When outward N diffusion at Ta(110) (1.6 N atoms/nm², from its most stable site up to 2.15 Å deep to that on the surface) is calculated with r2SCAN+rVV10 + harmonic transition-state theory on rescaled rev-vdW-DF2 geometries and vibrations, the common logarithm of the first-order rate constant (s⁻¹) at 200 °C is 4.1, the common logarithm of the first-order rate constant (s⁻¹) at 300 °C is 5.7 and the common logarithm of the first-order rate constant (s⁻¹) at 400 °C is 6.8.